| Compound | Theory | Result |
|---|---|---|
| CCH₂CH₂CCCH₂CHC* dissociation to CCH₂CH₂CCCHCHC* + H* at the (111) surface of iridium | rev-vdW-DF2 | length of the breaking C-H bond in the transition state 1.46 Å; transition-state imaginary-mode wavenumber with immobile slab atoms, sign dropped 974 1/cm; Q_ads^TS (Bader, net) -0.74 e; zero-point vibrational energy correction to the forward reaction barrier -0.19 eV |
| CH₃CH(CH₃)C(CH₃)CH₃* dissociation to CH₃C(CH₃)C(CH₃)CH₃* + H* at the (101̄1) surface of ruthenium | rev-vdW-DF2 | length of the breaking C-H bond in the transition state 1.45 Å; transition-state imaginary-mode wavenumber with immobile slab atoms, sign dropped 412 1/cm; Q_ads^TS (Bader, net) -0.14 e |
| reaction Mo(C6H6)2* + O* → Mo(cyclo[CCHCHCHCHCH])(C6H6)* + OH* on Mo(110) | rev-vdW-DF2 | length of the breaking C-H bond in the transition state 1.52 Å; forming H-O bond distance at the TS 1.19 Å; transition-state imaginary-mode wavenumber with immobile slab atoms, sign dropped 1266 1/cm; Q_ads^TS (Bader, net) -1.51 e; zero-point vibrational energy correction to the forward reaction barrier -0.11 eV |
| CHCHCHC* + O* → CCHCHC* + OH* on Rh(211) | rev-vdW-DF2 | length of the breaking C-H bond in the transition state 1.36 Å; forming H-O bond distance at the TS 1.25 Å; transition-state imaginary-mode wavenumber with immobile slab atoms, sign dropped 1442 1/cm; Q_ads^TS (Bader, net) -1.14 e; zero-point vibrational energy correction to the forward reaction barrier -0.14 eV |